First-principles data

Within r²SCAN+rVV10, the (010) surface of V5Mn6Ge (Cmmm) (6.0 Å film) (remark: doubtful) is found to have a density of states within about 0.2 eV of the Fermi energy of 0.765 states/eV per atom, a degree of spin polarisation around EF of -27.26 % and a largest on-site spin moment of 3.520 Bohr magnetons. P substituting for S in Li6S2Se (C2/m) (1 in 8) was studied in LDA, where its calculated maximum bandgap in the neighbourhood of the Fermi energy equals 2.454 eV and its calculated energy gap between occupied and unoccupied states equals 0.000 eV.